[r2SCAN meta-GGA] InS2H (space group #31): 44 component of the elastic stiffness tensor in Voigt notation = 45.3 GPa, 55 component of the elastic stiffness tensor in Voigt notation = 21.8 GPa, 66 component of the elastic stiffness tensor in Voigt notation = 12.4 GPa
[r2SCAN+rVV10] C10H10F2S2 (space group #2): 45 component of the elastic stiffness tensor in Voigt notation = 1.1 GPa, 46 component of the elastic stiffness tensor in Voigt notation = -1.2 GPa, 56 component of the elastic stiffness tensor in Voigt notation = -0.6 GPa
[r2SCAN meta-GGA] Ca13Ir2 (space group P-1): 44 component of the elastic stiffness tensor in Voigt notation = 13.6 GPa, 55 component of the elastic stiffness tensor in Voigt notation = 11.4 GPa, 66 component of the elastic stiffness tensor in Voigt notation = 11.0 GPa, 14 component of the elastic stiffness tensor in Voigt notation = 1.0 GPa, 15 component of the elastic stiffness tensor in Voigt notation = -2.9 GPa, 16 component of the elastic stiffness tensor in Voigt notation = 2.6 GPa
[r2SCAN meta-GGA] CaTe2O5 (space group #60): 11 component of the elastic stiffness tensor in Voigt notation = 71.5 GPa, 12 component of the elastic stiffness tensor in Voigt notation = 25.8 GPa, 13 component of the elastic stiffness tensor in Voigt notation = 44.3 GPa, 22 component of the elastic stiffness tensor in Voigt notation = 80.8 GPa, 23 component of the elastic stiffness tensor in Voigt notation = 25.5 GPa, 33 component of the elastic stiffness tensor in Voigt notation = 59.8 GPa